Calculated properties

ωB97X-D3(BJ) run on gaseous CoF(CO)3⁻, doublet, anion of: tricarbonylfluorocobalt finished: largest carbon–cobalt–fluorine bond angle = 121 degrees